Simulation summary

| compound | case | functional | remark | result |
|---|---|---|---|---|
| pristine TiN(100) | reaction [C2H5S2]* + MoCl5 → Cl* + [C2H5S2]MoCl4* at a full inhibitor layer of 1,2-ethanedithiol (bound by ethanedithiol → C2H5S2* + ½ H2; 3.4 per nm²), A = 1.78 nm², P = 10 Pa | transition-state theory on r2SCAN+rVV10 | not checked against measurements; its electronic state is in doubt; the adsorbed precursor is ionized, so this holds only at about one per cell; the product can fall back, so it assumes a further step that takes 1 s; the reference layer relaxed to a lower form; with estimated vibrations | log10 of the net rate per site in s⁻¹, ignoring competing reactions (250 °C) -1.3; log10 of the net rate per site in s⁻¹, ignoring competing reactions (400 °C) -1.5; log10 of the net rate per site in s⁻¹, ignoring competing reactions (550 °C) -3.1 |
| HfO2 (amorphous, bare surface) | reaction Hf(NMe2)4 → Hf(NMe2)3* + NMe2* (Hf(NMe2)4 = tetrakis(dimethylamido)hafnium) at a full inhibitor layer of aniline (bound by aniline → C6H6N* + H*; 1.7 per nm²), less one molecule per cell,, A = 1.19 nm², P = 10 Pa | transition-state theory on optB88-vdW//r2SCAN+rVV10 | not checked against measurements; from a constrained structure, not a true saddle; one patch of a glass that a learned potential made; other bonds change too; the constraint may raise the top; the reference layer relaxed to a lower form; with estimated vibrations | log10 of the net rate per site in s⁻¹, ignoring competing reactions (150 °C) 2.3; log10 of the net rate per site in s⁻¹, ignoring competing reactions (250 °C) 3.9; log10 of the net rate per site in s⁻¹, ignoring competing reactions (350 °C) 4.0 |
| bare W(110) | reaction HfCp(NMe2)3 → Hf(C5H5)(NMe2)2* + NMe2* (HfCp(NMe2)3 = (cyclopentadienyl)tris(dimethylamido)hafnium) at a full inhibitor layer of 1-octanethiol (bound by OctSH → C8H17S* + ½ H2; 6.1 per nm²), less one molecule per cell,, 1.48 nm² cell, gas at 10 Pa | transition-state theory on rev-vdW-DF2//r2SCAN+rVV10 | not checked against measurements; from a constrained structure, not a true saddle; the final products' energy is unknown; the inhibitors move aside, over an unknown barrier; with estimated vibrations | log10 of the net rate per site in s⁻¹, ignoring competing reactions (150 °C) -110.0; log10 of the net rate per site in s⁻¹, ignoring competing reactions (250 °C) -90.4; log10 of the net rate per site in s⁻¹, ignoring competing reactions (350 °C) -77.0 |
| Mo native oxide, modeled as a-MoO3 with 4.1 OH/nm² | reaction Ru(tmm)(CO)3 → Ru(tmm)(CO)2* + CO (Ru(tmm)(CO)3 = tricarbonyl(trimethylenemethane)ruthenium) at a full inhibitor layer of butanethiol (bound by BuSH + OH* → C4H9S* + H2O; 4.1 per nm²), less one molecule per cell,, A = 1.46 nm², P = 10 Pa | transition-state theory on optB88-vdW//r2SCAN+rVV10 | not checked against measurements; from a constrained structure, not a true saddle; one patch of a glass that a learned potential made; with estimated vibrations | log10 of the net rate per site in s⁻¹, ignoring competing reactions (150 °C) -13.3; log10 of the net rate per site in s⁻¹, ignoring competing reactions (250 °C) -10.7; log10 of the net rate per site in s⁻¹, ignoring competing reactions (350 °C) -8.9 |
| methylated a-SiO2 representing SiOCH, with surface densities of 2.8 nm⁻² for Si-CH3 and 1.4 nm⁻² for OH | reaction O-H* + Al(iBu)3 → O-Al(iBu)2* + isobutane (Al(iBu)3 = triisobutylaluminium) at a full inhibitor layer of (dimethylamino)trimethylsilane (bound by SiMe3(NMe2) + H* → SiC3H9* + C2H7N; 0.7 per nm²), A = 1.45 nm², P = 10 Pa | transition-state theory on ωB97M-V//r2SCAN+rVV10 | not checked against measurements; one patch of a glass that a learned potential made; the slab may have a lower form; with estimated vibrations | log10 of the net rate per site in s⁻¹, ignoring competing reactions (150 °C) -11.2; log10 of the net rate per site in s⁻¹, ignoring competing reactions (250 °C) -9.8; log10 of the net rate per site in s⁻¹, ignoring competing reactions (350 °C) -8.8 |
| amorphous Ta2O5 surface of 4.7 OH/nm² carrying the O-MoO2Br* product of the MoO2Br2 step O-H* + MoO2Br2 → O-MoO2Br* + HBr | reaction MoO2Br* + H2 → MoHO2* + HBr, A = 1.27 nm², P = 10 Pa | transition-state theory on optB88-vdW//r2SCAN+rVV10 | not checked against measurements; one patch of a glass that a learned potential made; the adsorbed and transition states count from slightly different forms of the surface; the precursor's own reaction is doubtful; the slab has a lower form | log10 of the net rate per site in s⁻¹, ignoring competing reactions (150 °C) -15.0; log10 of the net rate per site in s⁻¹, ignoring competing reactions (250 °C) -11.7; log10 of the net rate per site in s⁻¹, ignoring competing reactions (350 °C) -9.4; log10 of the net rate per site in s⁻¹, ignoring competing reactions (450 °C) -7.8 |
| pristine Ru(0001) | reaction [C6H5O]* + Hf(NMe2)4 → NMe2* + [C6H5O]Hf(NMe2)3* (Hf(NMe2)4 = tetrakis(dimethylamido)hafnium) at a full inhibitor layer of phenol (bound by phenol → C6H5O* + ½ H2; 2.5 per nm²), A = 1.57 nm², P = 10 Pa | transition-state theory on r2SCAN+rVV10 | not checked against measurements; an unconfirmed saddle; the product can fall back, so it assumes a further step that takes 1 s; with estimated vibrations | log10 of the net rate per site in s⁻¹, ignoring competing reactions (150 °C) -13.6; log10 of the net rate per site in s⁻¹, ignoring competing reactions (250 °C) -13.5; log10 of the net rate per site in s⁻¹, ignoring competing reactions (350 °C) -14.5 |
| bare Cu(111) | reaction C3H7O* + H2 → iPrOH + H* at a full inhibitor layer of isopropanol (bound by iPrOH → C3H7O* + ½ H2; 3.4 per nm²), 1.48 nm² cell, gas at 10 Pa | transition-state theory on r2SCAN+rVV10 | this method missed its lab check on layers' densities and losses | log10 of the net rate per site in s⁻¹, ignoring competing reactions (150 °C) -2.9; log10 of the net rate per site in s⁻¹, ignoring competing reactions (250 °C) -1.8; log10 of the net rate per site in s⁻¹, ignoring competing reactions (350 °C) -1.1; log10 of the net rate per site in s⁻¹, ignoring competing reactions (450 °C) -0.5 |
| amorphous WO3, OH coverage 4.1 nm⁻² (native WOx model) | reaction O-H* + Ru(EtCp)(NC4H4) → O-Ru(NC4H4)* + EtCpH (Ru(EtCp)(NC4H4) = (ethylcyclopentadienyl)(pyrrolyl)ruthenium), A = 1.46 nm², P = 10 Pa | transition-state theory on rev-vdW-DF2//r2SCAN+rVV10 | this method missed its lab check on sticking probabilities; a lower path may exist; one patch of a glass that a learned potential made | log10 of the net rate per site in s⁻¹, ignoring competing reactions (150 °C) -9.3; log10 of the net rate per site in s⁻¹, ignoring competing reactions (250 °C) -6.6; log10 of the net rate per site in s⁻¹, ignoring competing reactions (350 °C) -4.9; log10 of the net rate per site in s⁻¹, ignoring competing reactions (450 °C) -3.8 |
| H-terminated Si0.5Ge0.5(100)-(2×1) (one H per dimer atom) | reaction Ge-H* + MoF6 → Ge-MoF5* + HF, A = 1.22 nm², P = 10 Pa | transition-state theory on r2SCAN+rVV10 | this method missed its lab check on sticking probabilities; a higher saddle may lie on the way; an electron probably moves on adsorption; one random arrangement of the alloy; the path was followed in a higher electronic state; with estimated vibrations | log10 of the net rate per site in s⁻¹, ignoring competing reactions (150 °C) -10.1; log10 of the net rate per site in s⁻¹, ignoring competing reactions (250 °C) -8.2; log10 of the net rate per site in s⁻¹, ignoring competing reactions (350 °C) -6.8; log10 of the net rate per site in s⁻¹, ignoring competing reactions (450 °C) -5.8 |
| hydroxylated monoclinic ZrO2(-111), with 4.5 bridging OH per nm², carrying the product of O-H* + MoO2(acac)2 → O-MoO2(acac)* + Hacac | reaction MoO2(acac)* + H2 → MoHO(OH)(acac)*, A = 1.33 nm², P = 10 Pa | transition-state theory on rev-vdW-DF2//r2SCAN+rVV10 | not checked against measurements; the product can fall back, so it assumes a further step that takes 1 s; with estimated vibrations | log10 of the net rate per site in s⁻¹, ignoring competing reactions (150 °C) -18.3; log10 of the net rate per site in s⁻¹, ignoring competing reactions (250 °C) -17.0; log10 of the net rate per site in s⁻¹, ignoring competing reactions (350 °C) -16.1; log10 of the net rate per site in s⁻¹, ignoring competing reactions (450 °C) -15.4 |
| H/Si(100)-(2×1) at one H per dimer atom | reaction Si-H* + Hf(OiPr)4 → Si-OiPr* + HfH(OiPr)3 (Hf(OiPr)4 = tetraisopropoxohafnium), A = 2.36 nm², P = 10 Pa | transition-state theory on optB88-vdW//r2SCAN+rVV10 | r2SCAN+rVV10 missed its lab check on sticking probabilities | log10 of the net rate per site in s⁻¹, ignoring competing reactions (150 °C) -3.6; log10 of the net rate per site in s⁻¹, ignoring competing reactions (250 °C) -3.5; log10 of the net rate per site in s⁻¹, ignoring competing reactions (350 °C) -3.5; log10 of the net rate per site in s⁻¹, ignoring competing reactions (450 °C) -3.5 |
| pristine Mo(110) | reaction Mo(CO)6 → Mo(CO)5* + CO* at a full inhibitor layer of 2,2,6,6-tetramethyl-3,5-heptanedione (enol) (bound by Hthd → C11H19O2* + ½ H2; 1.3 per nm²), A = 1.54 nm², P = 10 Pa | transition-state theory on optB88-vdW//r2SCAN+rVV10 | not checked against measurements; from a constrained structure, not a true saddle; the rate leaves out the wait in a deeper state, so may be far too fast; the top may be a constrained point on the way into the layer; with estimated vibrations | log10 of the net rate per site in s⁻¹, ignoring competing reactions (150 °C) 3.0; log10 of the net rate per site in s⁻¹, ignoring competing reactions (250 °C) 1.8; log10 of the net rate per site in s⁻¹, ignoring competing reactions (350 °C) 1.0 |
| amorphous Al2O3 with 7.2 OH per nm², carrying the product of O-H* + Ru(EtCp)(dmpd) → O-Ru(EtCp)* + Hdmpd | reaction Ru(EtCp)* + H2 → RuH(EtCp)* + H* (with that H on an atom that held the fragment), 1.11 nm² cell, gas at 10 Pa | transition-state theory on optB88-vdW//r2SCAN+rVV10 | not checked against measurements; a bond of the adsorbed molecule is much longer than in the gas; one patch of a glass that a learned potential made; the product can fall back, so it assumes a further step that takes 1 s; the slab has a lower form | log10 of the net rate per site in s⁻¹, ignoring competing reactions (150 °C) -15.6; log10 of the net rate per site in s⁻¹, ignoring competing reactions (250 °C) -14.7; log10 of the net rate per site in s⁻¹, ignoring competing reactions (350 °C) -14.0; log10 of the net rate per site in s⁻¹, ignoring competing reactions (450 °C) -13.6 |
| pristine Pt(111) | reaction Ru(tmm)(CO)3 → Ru(tmm)(CO)2* + CO* (Ru(tmm)(CO)3 = tricarbonyl(trimethylenemethane)ruthenium) at a full inhibitor layer of butylphosphonic acid (bound by BuPO3H2 → PC4H10O3* + ½ H2; 4.8 per nm²), A = 1.67 nm², P = 10 Pa | transition-state theory on r2SCAN+rVV10 | not checked against measurements; from a constrained structure, not a true saddle; the final products' energy is unknown; the inhibitors move aside, over an unknown barrier; with estimated vibrations | log10 of the net rate per site in s⁻¹, ignoring competing reactions (150 °C) -30.7; log10 of the net rate per site in s⁻¹, ignoring competing reactions (250 °C) -25.2; log10 of the net rate per site in s⁻¹, ignoring competing reactions (350 °C) -21.5 |
| Co native oxide surface model: wurtzite CoO(0001), 5.7 OH/nm², all bridging | reaction O-[C3H9Si]* + Hf(NMe2)4 → O-Hf(NMe2)3* + [C3H9Si]NMe2 (Hf(NMe2)4 = tetrakis(dimethylamido)hafnium) at a full inhibitor layer of (dimethylamino)trimethylsilane (bound by SiMe3(NMe2) + H* → SiC3H9* + C2H7N; 2.8 per nm²), less one molecule per cell,, A = 1.40 nm², P = 10 Pa | transition-state theory on r2SCAN+rVV10 | not checked against measurements; with estimated vibrations | log10 of the net rate per site in s⁻¹, ignoring competing reactions (150 °C) -10.0; log10 of the net rate per site in s⁻¹, ignoring competing reactions (250 °C) -9.5; log10 of the net rate per site in s⁻¹, ignoring competing reactions (350 °C) -9.1 |